aqueous [Mn(H2PO4)(OH)(H2O)4]⁺ (octahedral, quintet, ligand bound by 1 phosphoryl O, protonated at phosphoryl O ×2; ligand, in any protonation state: phosphate) was studied in B3LYP-D4/C-PCM with no outer waters, where its highest normal-mode frequency (harmonic) equals 3823 cm^-1.
Within B3LYP-D4/C-PCM with no outer waters, [Co(CH2N5)2(OH)(H2O)]⁻ in aqueous solution (tetrahedral, quartet, ligand bound by 2 ring N; ligand, in any protonation state: 5-aminotetrazolate) is found to have a highest normal-mode frequency (harmonic) of 3817 cm^-1.
Within B3LYP-D4/C-PCM with no outer waters, [Zr(C3H7NO2)(OH)4(H2O)] dissolved in water (distorted octahedral, singlet, ligand bound by 1 carboxyl O, protonated at amine N; ligand, in any protonation state: β-alaninate) is found to have a highest normal-mode frequency (harmonic) of 3848 cm^-1.
[Hf(C6H5O3)(OH)3(H2O)] dissolved in water (distorted octahedral, singlet, ligand bound by 1 carbonyl O and 1 phenolic O; ligand, in any protonation state: maltolate) was studied in B3LYP-D4/C-PCM with no outer waters, where its highest normal-mode frequency (harmonic) equals 3849 cm^-1.